{"compound": "Al", "space_group": "Fm-3m", "system": "free-standing 0.69 nm thick (111) film, 3 atomic layers, with 7.3 O atoms/nm² adsorbed in an ordered layer on the top face, 300 K, current along [10-1], by projection on atomic spheres", "method": "r2SCAN meta-GGA", "ballistic conductance fraction on the O adatoms [%]": 7.5, "ballistic conductance projected onto layer 1 from the top, normalized to the total [%]": 16.7, "ballistic conductance projected onto layer 2 from the top, normalized to the total [%]": 37.6, "ballistic conductance projected onto layer 3 from the top, normalized to the total [%]": 38.2}
{"compound": "NiAl", "space_group": "Pm-3m", "system": "free-standing (111) slab, 1.07 nm thick,, 13 atomic layers thick, Al-terminated top and bottom, top side covered with 7.1 ordered Cl adatoms per nm², current in the [10-1] direction at 300 K, site-projected within atomic spheres", "method": "r2SCAN meta-GGA", "relative contribution of atomic layer 12 from the top (nickel) to the ballistic conductance [%]": 9.9, "relative contribution of atomic layer 13 from the top (aluminum) to the ballistic conductance [%]": 1.8}
{"compound": "NiSi", "space_group": "Pnma", "system": "free-standing (001) slab, 0.84 nm thick,, 12 atomic planes, both surfaces ending in Si 0.59 Å above the adjacent Ni plane as cut, ordered N overlayer adsorbed on the upper surface at 5.9 atoms nm⁻², current in the [010] direction at 300 K, from atomic-sphere projections", "method": "r2SCAN meta-GGA", "relative contribution of atomic layer 6 from the top (nickel) to the ballistic conductance [%]": 9.8, "relative contribution of atomic layer 7 from the top (nickel) to the ballistic conductance [%]": 8.7, "relative contribution of atomic layer 8 from the top (silicon) to the ballistic conductance [%]": 2.6, "relative contribution of atomic layer 9 from the top (silicon) to the ballistic conductance [%]": 2.2, "relative contribution of atomic layer 10 from the top (nickel) to the ballistic conductance [%]": 8.9, "relative contribution of atomic layer 11 from the top (nickel) to the ballistic conductance [%]": 11.4}
{"compound": "CoSi", "space_group": "P2₁3", "system": "freestanding nanowire (growth direction [100], diameter 1.21 nm), wire stoichiometry Co₂₄Si₂₄, 48-atom 1D unit cell, axial current, 300 K, resolved by projection on spheres around the atoms", "method": "r2SCAN meta-GGA", "remark": "magnetic here, unlike the bulk, perhaps spuriously; functionals differ widely on its moments; the k-mesh may miscount a channel", "G_undercoordinated/G_total (ballistic) [%]": 63.0}
{"compound": "CuAl₂", "space_group": "I4/mcm", "system": "free-standing (110) slab, 0.99 nm thick,, 9 atomic layers, Al termination on both faces, as-cut d12 = 1.35 Å to the subsurface Al layer, ordered H overlayer on the top face, coverage 4.9 atoms nm⁻², T = 300 K, I ∥ [001], atomic-sphere projection", "method": "r2SCAN meta-GGA", "relative contribution of atomic layer 6 from the top (aluminum) to the ballistic conductance [%]": 5.0, "relative contribution of atomic layer 7 from the top (copper) to the ballistic conductance [%]": 27.6, "relative contribution of atomic layer 8 from the top (aluminum) to the ballistic conductance [%]": 4.6, "relative contribution of atomic layer 9 from the top (aluminum) to the ballistic conductance [%]": 11.1}
{"compound": "MoSi₂", "space_group": "I4/mmm", "system": "free-standing (001) slab, 1.17 nm thick,, 9 atomic planes, both surfaces ending in Si 1.29 Å above the adjacent Mo plane as cut, ordered F overlayer adsorbed on the upper surface at 9.7 atoms nm⁻², current in the [010] direction at 300 K, from atomic-sphere projections", "method": "r2SCAN meta-GGA", "relative contribution of atomic layer 6 from the top (silicon) to the ballistic conductance [%]": 0.9, "relative contribution of atomic layer 7 from the top (silicon) to the ballistic conductance [%]": 0.7, "relative contribution of atomic layer 8 from the top (molybdenum) to the ballistic conductance [%]": 25.7, "relative contribution of atomic layer 9 from the top (silicon) to the ballistic conductance [%]": 8.3}
{"compound": "Ru", "space_group": "P6₃/mmc", "system": "free-standing (0001) slab, 0.85 nm thick,, 4-layer slab at 300 K, current in the [11-20] direction, from site projections within atomic spheres", "method": "r2SCAN meta-GGA", "ballistic conductance projected onto layer 1 from the top, normalized to the total [%]": 30.1, "ballistic conductance projected onto layer 2 from the top, normalized to the total [%]": 20.0, "ballistic conductance projected onto layer 3 from the top, normalized to the total [%]": 20.0, "ballistic conductance projected onto layer 4 from the top, normalized to the total [%]": 29.9}
{"compound": "CoAl", "space_group": "Pm-3m", "system": "free-standing (110) slab, 0.8 nm thick,, slab of 4 atomic layers, ordered Cl adlayer (8.9 atoms/nm²) on the top surface, 300 K, transport along [001], projected onto atomic spheres", "method": "DFT (PBEsol)", "remark": "the adsorbed atoms are so close that they probably repel and overlap", "ballistic conductance fraction on the Cl adatoms [%]": 2.2, "fraction of the ballistic conductance carried by layer 1 from the top (Al/Co) [%]": 24.0, "fraction of the ballistic conductance carried by layer 2 from the top (Al/Co) [%]": 20.7, "fraction of the ballistic conductance carried by layer 3 from the top (Al/Co) [%]": 17.6, "fraction of the ballistic conductance carried by layer 4 from the top (Al/Co) [%]": 35.5}
{"compound": "NiSi₂", "space_group": "Fm-3m", "system": "free-standing (111) slab, 0.62 nm thick,, 6 atomic planes, both surfaces ending in Si 0.78 Å above the adjacent Ni plane as cut, ordered H overlayer adsorbed on the upper surface at 8 atoms nm⁻², current in the [10-1] direction at 300 K, from atomic-sphere projections", "method": "r2SCAN meta-GGA", "remark": "magnetic here, unlike the bulk, perhaps spuriously", "ballistic conductance fraction on the H adatoms [%]": 1.6, "relative contribution of atomic layer 1 from the top (silicon) to the ballistic conductance [%]": 8.4, "relative contribution of atomic layer 2 from the top (nickel) to the ballistic conductance [%]": 27.8, "relative contribution of atomic layer 3 from the top (silicon) to the ballistic conductance [%]": 5.5, "relative contribution of atomic layer 4 from the top (silicon) to the ballistic conductance [%]": 8.7, "relative contribution of atomic layer 5 from the top (nickel) to the ballistic conductance [%]": 34.9}
{"compound": "Mo", "space_group": "Im-3m", "system": "free-standing (100) slab, 2.37 nm thick,, 15-layer slab at 300 K, current in the [001] direction, from site projections within atomic spheres", "method": "r2SCAN meta-GGA", "ballistic conductance projected onto layer 7 from the top, normalized to the total [%]": 6.0, "ballistic conductance projected onto layer 8 from the top, normalized to the total [%]": 4.9}
{"compound": "Ir", "space_group": "Fm-3m", "system": "free-standing (110) slab, 0.41 nm thick,, 3-layer slab at 300 K, current in the [1-10] direction, from site projections within atomic spheres", "method": "r2SCAN meta-GGA", "ballistic conductance projected onto layer 1 from the top, normalized to the total [%]": 33.1, "ballistic conductance projected onto layer 2 from the top, normalized to the total [%]": 33.9}
{"compound": "TaAs", "space_group": "I4₁md", "system": "free-standing (100) slab, 0.52 nm thick,, 3-layer slab at 300 K, current in the [010] direction, from site projections within atomic spheres", "method": "r2SCAN meta-GGA", "fraction of the ballistic conductance carried by layer 1 from the top (Ta/As) [%]": 34.9, "fraction of the ballistic conductance carried by layer 2 from the top (Ta/As) [%]": 30.2}